Computed values

According to r2SCAN meta-GGA, an O atom (bonded to 2 Ga and 1 Zn; 3.40 Å from the defect) at interstitial H (charge -1; as a hydroxyl; nearest metals Ga at 2.4 Å, Zn at 2.5 Å, Ga at 3.1 Å, Ga at 3.6 Å and Zn at 3.6 Å) in low-density amorphous InGaZnO4 (5.24 g/cm³) (remark: not checked against measurements; a learned potential made the glass; it may ionize in a larger cell; metals trap two of the electrons, and in HSE06 such forms are almost never as stable as charge +1; includes a lasting rearrangement of the glass; without the cell's charged background, about 0.2 eV higher per unit of positive charge; with the core hole its sign may differ) has an initial-state O 1s core-level shift (CLS) from the mean O binding energy in the defect-free film of -0.03 eV and an initial-state O 1s core-level shift (CLS) from the same atom's binding energy in the pristine structure of -0.22 eV.